formula & system & theory & remark & +2/0 transition level above the VBM of bixbyite In₂O₃ [eV] \\
\hline
interstitial O defect in the near-interface region of an amorphous Al₂O₃/bixbyite In₂O₃(001) stack & 2.7 Å into the amorphous Al2O3 from interface 2, bonded to 1 Al + 1 In + 1 O at charge +2, bonded to 3 Al at charge -2 & TASK & one site in one model; the glass itself may hold the carrier; not converged with the cell's size; its depth differs with its charge; the same calculation in HSE06 missed its lab check & 0.52 \\